First-principles data

| formula | case | theory | remark | Hf 4f7/2 core-level shift with respect to the substrate line [eV] |
|---|---|---|---|---|
| bare monoclinic HfO2(001) | surface Hf atom (bonded to 5 O, and to F and Xe of the adsorbate; 1.0 Å below the adsorbate-free surface's top heavy atom) beside reacted XeF2 (split into Xe (on Hf) and 2 × F (on Hf)), coverage 0.95 per nm² | PBEsol ΔSCF on r²SCAN+rVV10 geometries | its lab check passed, but had no case like this; the surface is metastable, as it has a lower form; other products may be lower; less sure for a transition metal in a compound | 0.23 |